Calculated properties

1. Sr2InGe in Amm2: r2SCAN shear modulus of elasticity 27.4 GPa, Young's modulus of elasticity 65.6 GPa, Poisson's ratio ν 0.20, density 4.64 g/cc, bulk modulus under hydrostatic loading 35.9 GPa, universal anisotropy 0.12
2. AlTa6V in Pm-3: r2SCAN shear modulus of elasticity 78.3 GPa, Young's modulus of elasticity 206 GPa, Poisson's ratio ν 0.32, density 14 g/cc, bulk modulus under hydrostatic loading 186 GPa, universal anisotropy 0.09